Computed values

formula & space group & case & method & result \\
\hline
monoclinic CdMgSe$_{2}$ & Cm, monoclinic & keeping the CdMnSe$_{2}$ lattice & GGA-PBEsol & m$_{h}$* (harmonic average over directions) 0.349 m_0 \\
orthorhombic WSeO$_{6}$ & Pmma, orthorhombic & - & GGA-PBE & a 7.424 Å; lattice parameter b 7.350 Å; c 4.257 Å; volumetric mass density 5.130 g/cm³; mean nearest-neighbor separation 1.779 Å \\